Simulation summary

Formula	Space group	System	Functional	Remark	Result
monoclinic Pt₅P₂	C2/c, No. 15	(001) face, 7.3 Å film	r2SCAN+SOC	-	electronic density of states near the Fermi level (within about 0.2 eV) 0.518 states/eV per atom
tetragonal NbIr₂	I4₁/amd, No. 141	(001) face, 12.0 Å film	r2SCAN meta-GGA	-	electronic density of states near the Fermi level (within about 0.2 eV) 0.681 states/eV per atom
monoclinic IrSbAs	P2₁/c, No. 14	(001) face, 11.7 Å film	DFT-LDA	doubtful: it includes the strain energy of another functional's geometry	E_surf 1.37 J/m^2
monoclinic CoCu₂	P2/m, No. 10	-	DFT-LDA	-	electronic density of states near the Fermi level (within about 0.2 eV) 0.847 states/eV per atom; spin polarization near the Fermi level -63.10 %; highest spin magnetic moment among all atomic sites 1.517 μ_B